Crystal  Symmetry  Case  Theory  Result  expt.
Ni2FeTaO6  #146  -  r2SCAN  mean atomic volume 10.4 Å³ per atom  -
WSSe  #160  -  RPA@r2SCAN  total energy with respect to the P3m1 configuration with 13% unlike-atom pairs -6.143 meV per atom  -
Ta3Ti4  #139  -  MVS  calculated energy gap 0.00 eV  -
VNO2F6  Cmmm  at 0.5 GPa  rev-vdW-DF2  calculated lowest direct band-gap energy E_dir 3.045 eV  -
C7H4BrNS  #4  -  r2SCAN+D3(BJ)-ATM  lowest optical phonon frequency at Γ (imaginary shown as negative) 28.16 cm^-1; orientationally averaged electronic relative permittivity ε_r,∞ 3.236; long-wavelength refractive index n_∞ averaged over polarisation directions 1.799  -
YAuO2  #194  +1% (0001) biaxial strain  PBEsol  calculated energy gap 2.63 eV  -
xenon  #225  under 4 GPa pressure  TASK  calculated lowest direct band-gap energy E_dir 9.776 eV  Xe (solid, Fm-3m) at ambient pressure: band gap = 9.3 eV (55 K)
PtCoAl  #189  -  PBEsol  mass density 11.86 g/cc; mean NN distance 2.398 angstrom; lattice parameter a 6.028 angstrom; c lattice constant 3.750 angstrom; minimum pair distance r_min around Pt sites 2.491 angstrom  -